Computed values

With r²SCAN, we obtain for interstitial Mn (Mnᵢ) in anatase TiO₂ [I4₁/amd] a distance from the Mn atom to its nearest neighbour, O (charge +6) of 1.69 Å and a distance from the Mn atom to its nearest neighbour, O (charge +2) of 1.90 Å.
With r²SCAN, we obtain for interstitial Mn (Mnᵢ) in monoclinic HfO₂ [P2₁/c] (remark: this charge state isn't settled) a distance from the Mn atom to its nearest neighbour, O (charge +1) of 1.94 Å.